Calculated properties

Co₂NiSi₂ (No. 127) was studied in r2SCAN, where its mean Bader charge (Co) equals -0.55 e, its mean Bader charge (Ni) equals 0.01 e and its mean Bader charge (Si) equals 0.55 e.

Within r2SCAN, Ti₃Cu₂Zn₃ (No. 71) is found to have a mean Bader charge (Ti) of 1.09 e, a mean Bader charge (Cu) of -0.62 e and a mean Bader charge (Zn) of -0.68 e.

SrYMg2 (P4/mmm) was studied in r2SCAN, where its mean Bader charge (Sr) equals 1.10 e, its mean Bader charge (Y) equals 0.98 e and its mean Bader charge (Mg) equals -1.04 e.

Within r²SCAN+rVV10, Rb₂GeCl₆ (No. 225) is found to have a mean Bader charge (Rb) of 0.88 e, a mean Bader charge (Ge) of 1.93 e and a mean Bader charge (Cl) of -0.61 e.

Within r2SCAN, Y3RuRh2 (P4/mmm) is found to have a mean Bader charge (Y) of 1.57 e, a mean Bader charge (Ru) of -1.62 e and a mean Bader charge (Rh) of -1.55 e.

ScPdCuSn (No. 216) was studied in r2SCAN, where its mean Bader charge (Sc) equals 1.56 e, its mean Bader charge (Pd) equals -1.08 e, its mean Bader charge (Cu) equals -0.40 e and its mean Bader charge (Sn) equals -0.08 e.

Within r2SCAN, Pd₅Se₂ (No. 15) is found to have a mean Bader charge (Pd) of 0.06 e and a mean Bader charge (Se) of -0.15 e.

ZnNiP₄O₁₂ (No. 15) was studied in r²SCAN+U, where its mean Bader charge (Zn) equals 1.51 e, its mean Bader charge (Ni) equals 1.46 e, its mean Bader charge (P) equals 3.89 e and its mean Bader charge (O) equals -1.54 e.

Within r2SCAN, SrNiIn₅ (No. 123) is found to have a mean Bader charge (Sr) of 1.22 e, a mean Bader charge (Ni) of -0.52 e and a mean Bader charge (In) of -0.14 e.

SrEuTl2 (P4/mmm) was studied in r2SCAN, where its mean Bader charge (Sr) equals 1.30 e, its mean Bader charge (Eu) equals 1.19 e and its mean Bader charge (Tl) equals -1.24 e.

Within r²SCAN+rVV10, Cs₂MnNp₂Se₆ (No. 12) is found to have a mean Bader charge (Cs) of 0.80 e, a mean Bader charge (Mn) of 1.20 e, a mean Bader charge (Np) of 1.92 e and a mean Bader charge (Se) of -1.11 e.

Within r²SCAN+rVV10, AlCr3VTe8 (R3m) is found to have a mean Bader charge (Al) of 1.95 e, a mean Bader charge (Cr) of 0.99 e, a mean Bader charge (V) of 1.15 e and a mean Bader charge (Te) of -0.76 e.

Li₄Ca₃Cr₂N₆ (No. 12) was studied in r2SCAN, where its mean Bader charge (Li) equals 0.86 e, its mean Bader charge (Ca) equals 1.45 e, its mean Bader charge (Cr) equals 1.47 e and its mean Bader charge (N) equals -1.79 e.

Within r2SCAN, NaNd2IrO6 (P21/c) is found to have a mean Bader charge (Na) of 0.86 e, a mean Bader charge (Nd) of 2.22 e, a mean Bader charge (Ir) of 1.99 e and a mean Bader charge (O) of -1.22 e.

Within r2SCAN, YAgSnS₃ (No. 62) is found to have a mean Bader charge (Ag) of 0.35 e, a mean Bader charge (Y) of 2.03 e, a mean Bader charge (Sn) of 1.00 e and a mean Bader charge (S) of -1.13 e.

Within r²SCAN+rVV10, C₁₆H₁₁NOS₂ (No. 2) is found to have a mean Bader charge (C) of 0.05 e, a mean Bader charge (H) of 0.07 e, a mean Bader charge (O) of -1.18 e, a mean Bader charge (N) of -1.33 e and a mean Bader charge (S) of 0.48 e.

Within r2SCAN, Cd₂P₂O₇ (No. 2) is found to have a mean Bader charge (Cd) of 1.46 e, a mean Bader charge (P) of 3.87 e and a mean Bader charge (O) of -1.52 e.

Within r²SCAN+U, corundum-type Cr₂O₃ is found to have a mean Bader charge (Cr) of 1.87 e and a mean Bader charge (O) of -1.24 e.

Cs2RbCrH6 (Fm-3m) was studied in r2SCAN, where its mean Bader charge (Cs) equals 0.79 e, its mean Bader charge (Rb) equals 0.79 e, its mean Bader charge (Cr) equals 1.28 e and its mean Bader charge (H) equals -0.61 e.

Within r2SCAN, BaSiF₆ (No. 166) is found to have a mean Bader charge (Ba) of 1.81 e, a mean Bader charge (Si) of 3.41 e and a mean Bader charge (F) of -0.87 e.

Within r2SCAN, RbK2GdNb2O8 (P-3m1) is found to have a mean Bader charge (Rb) of 0.88 e, a mean Bader charge (K) of 0.85 e, a mean Bader charge (Gd) of 2.22 e, a mean Bader charge (Nb) of 2.65 e and a mean Bader charge (O) of -1.26 e.

Within r2SCAN, UIrSi (No. 62) is found to have a mean Bader charge (U) of 1.58 e, a mean Bader charge (Ir) of -1.62 e and a mean Bader charge (Si) of 0.05 e.

Within r2SCAN, RbPdH₂ (No. 63) is found to have a mean Bader charge (Rb) of 0.78 e, a mean Bader charge (Pd) of -0.17 e and a mean Bader charge (H) of -0.31 e.

Sc₂PtAuGe₂ (No. 156) was studied in r2SCAN, where its mean Bader charge (Sc) equals 1.64 e, its mean Bader charge (Pt) equals -1.54 e, its mean Bader charge (Au) equals -1.24 e and its mean Bader charge (Ge) equals -0.25 e.

LiIrF6 (R-3) was studied in r2SCAN, where its mean Bader charge (Li) equals 0.93 e, its mean Bader charge (Ir) equals 2.55 e and its mean Bader charge (F) equals -0.58 e.

BaPtZn₂Ga (No. 44) was studied in r2SCAN, where its mean Bader charge (Ba) equals 1.27 e, its mean Bader charge (Pt) equals -1.29 e, its mean Bader charge (Zn) equals -0.03 e and its mean Bader charge (Ga) equals 0.09 e.

Within r2SCAN, Ti₂TeS₂ (No. 11) is found to have a mean Bader charge (Ti) of 1.60 e, a mean Bader charge (Te) of -0.93 e and a mean Bader charge (S) of -1.13 e.

Within r2SCAN, La₃Co₄Si₄ (No. 217) is found to have a mean Bader charge (La) of 1.37 e, a mean Bader charge (Co) of -0.47 e and a mean Bader charge (Si) of -0.56 e.

Within r²SCAN+rVV10, Pb₂SBr₂ (No. 63) is found to have a mean Bader charge (Pb) of 1.14 e, a mean Bader charge (S) of -1.00 e and a mean Bader charge (Br) of -0.64 e.

Y₆C₂I₇ (No. 12) was studied in r²SCAN+rVV10, where its mean Bader charge (Y) equals 1.69 e, its mean Bader charge (C) equals -2.46 e and its mean Bader charge (I) equals -0.74 e.

Within r2SCAN, Sc₅HfAu₆ (No. 71) is found to have a mean Bader charge (Sc) of 1.65 e, a mean Bader charge (Hf) of 1.80 e and a mean Bader charge (Au) of -1.68 e.

Within r2SCAN, Mg4InGa5 (P4/mmm) is found to have a mean Bader charge (Mg) of 1.52 e, a mean Bader charge (In) of 0.13 e and a mean Bader charge (Ga) of -1.24 e.